Calculated properties

CrZnCsCl6 (P312, trigonal) was studied in r2SCAN+U+rVV10, where its hole mass (in the ab plane) equals 14 m_e. Within DFT (r2SCAN), TlCeO5P (C2/c, monoclinic) is found to have a hole mass (along b) of 2.0 m_e, a hole mass (at 9° from [101]) of 3.1 m_e and a hole mass (at 4° from [10−1]) of 3.9 m_e. Mn2CaRb3Cl9 (P-3m1, trigonal) was studied in r2SCAN+U+rVV10, where its hole mass (in the ab plane) equals 4.9 m_e and its hole mass (along c) equals 14 m_e. Within r2SCAN+rVV10, C22H34N2Ni2O20 (P-1, triclinic) is found to have a hole mass (at 11° from [110]) of 38 m_e. Within DFT (r2SCAN), Ba2(HF)3(AsF6)(BF4)2F (P63/mmc) is found to have a hole mass (in the ab plane) of 19 m_e. BiPbTlS3 (P21/m, monoclinic) was studied in r2SCAN+rVV10, where its hole mass (along b) equals 0.22 m_e, its hole mass (normal to the ab plane) equals 0.35 m_e and its hole mass (along a) equals 0.91 m_e. LaRbGeSe4 (P21, monoclinic) was studied in r2SCAN+rVV10, where its hole mass (along b) equals 0.25 m_e, its hole mass (at 3° from a) equals 3.0 m_e and its hole mass (at 3° from the normal to the ab plane) equals 14 m_e. UTl2KSe4 (P2/m, monoclinic) was studied in r2SCAN+rVV10, where its hole mass (at 7° from the normal to the ab plane) equals 0.63 m_e, its hole mass (along b) equals 1.4 m_e and its hole mass (at 7° from a) equals 6.5 m_e.